Simulation summary

crystal  space group  case  theory  remark  result
CaAgInSe$_3$  Cm  -  DFT-r2SCAN  -  formation energy -1.0 eV per atom
Ta$_4$CSb$_2$P  P$\bar{3}$m1  -  PET-OMat-S (machine-learned potential)  -  formation energy -0.3 eV per atom
PdAuAgSn2  P3m1  -  DFT-PBEsol  -  formation energy -0.2 eV per atom
LiTlMoF$_6$  P312  -  DFT-r2SCAN  -  net magnetic moment 0.2 μB per atom
SrCdCu$_4$O$_6$  Pmm2  -  DFT-PBEsol  without LO-TO splitting  highest zone-center phonon frequency 611 cm⁻¹
HgBe4Se4Te  Imm2  -  DFT-PBEsol  -  lowest optical phonon at the zone centre (negative if imaginary) 28.57 cm⁻¹; mean electronic relative permittivity 7.646; long-wavelength refractive index (mean over directions) 2.765
Cd$_2$Au$_3$Si  R$\bar{3}$m  -  DFT-PBEsol  -  formation energy 0.0 eV per atom
Cd$_2$Si$_2$P$_3$Bi  C2  -  MACE-MPA-0 (machine-learned potential)  -  lowest optical phonon at the zone centre (negative if imaginary) 41.44 cm⁻¹
Rb4SeTe  R-3m  -  r2SCAN+D4  -  volume 47 Å³ per atom
NaInSTe  Cc  on the lattice of NaGaSTe  DFT-PBEsol  without LO-TO splitting  highest zone-center phonon frequency 343 cm⁻¹
Rb$_2$LuSbTe$_4$  P2/m  -  DFT-HSE06  -  calculated band gap 1.7 eV
VPdGa$_2$  P4/mmm  -  DFT-PBEsol  -  density of states within about 0.2 eV of the Fermi level 0.577 states/eV per atom; mean Fermi velocity 3.610 10⁵ m/s; shear modulus (Hill average) 54.77 GPa; Young's modulus (Hill average) 148.0 GPa; elastic constant C11 273.7 GPa; elastic constant C12 70.94 GPa